According to rev-vdW-DF2, the band of the Si-O stretch of OH bonded to Hf and Si (one mode per cell) at the reacting site after the step O-HfBr3* + NH3 → O-HfBr2(NH2)* + HBr (earlier: HfBr4 binds at O-H and loses Br as HBr) on low-cristobalite SiO2(101) (single-silanol coverage: 4.9 nm⁻²) (cell covering 1.6 square nanometres) (remark: such values missed their lab check in r2SCAN+rVV10; the product may have lower forms) has a harmonic vibrational wavenumber ν̃ of 800 cm^-1. According to HSE06 at r2SCAN's lattice, the Si-C pair (SiAl–CO) in α-aluminum oxide [R-3c] (charge +2, C1 symmetry, local vibrational mode: the only one, shared by the defect's C and Si) (remark: its lab check passed, but had no case like this) has a vibrational wavenumber in the harmonic approximation using a cell with 80 sites and a single k point of 958 cm^-1.